Computed values

| Formula | Symmetry | Theory | Result |
|---|---|---|---|
| KLa3PdPtTe3 | P-3m1 | r2SCAN+rVV10 | G 14 GPa; E 38 GPa |
| MgMoTeO6 | P21212 | HSE06 | computed energy band gap 4.19 eV |